| crystal | case | functional | remark | core-level Sb 3d binding-energy shift (relative to Sb on Si's site at charge +1) [eV] |
|---|---|---|---|---|
| elemental silicon (Si) | N-Sb pair (N_i–Sb_Si), charge 0, atom: Sb with 4 Si at 2.54 to 2.78 Å, part of the defect | PBEsol ΔSCF on r2SCAN geometries | such values missed their lab check, which had only other elements; one k-point can split like atoms by about 0.3 eV | -0.86 |